DFT results

[PBEsol on r²SCAN+rVV10 geometries] antipolar o-Hf0.5Zr0.5O2 (201) film (Pbca, freestanding, 8 cation layers thick), indexed on a 10.0 × 5.2 × 5.1 Å cell, Hf and Zr in alternate planes, with 6 H2O taken up on each face per 75 Å² cell (remark: not checked against measurements): ΔE vs. bulk m-phase (P21/c) and free H2O at 0 K = -15.5 meV per cation, bulk energy of the parent phase with respect to monoclinic P21/c bulk = 40.9 meV per cation